Simulation summary

crystal; case; method; remark; surface energy (mean of both faces, relative to the crystal and free NH3 and H2O at 0 K) [J/m2]; energy relative to the bulk monoclinic (P21/c) phase and free NH3 and H2O at 0 K [meV per cation]; energy change from the bare film (per O replaced by NH, taking up NH3 and giving off H2O, negative if favorable) [eV]
a free-standing (011) film of 8 cation layers cut from monoclinic (P21/c) ZrO2; with 3 × (O replaced by NH) on each face per 38 Å² cell; one-shot HSE06 on r²SCAN+rVV10 orbitals and geometries; not checked against measurements; 2.67; 789.2; 0.932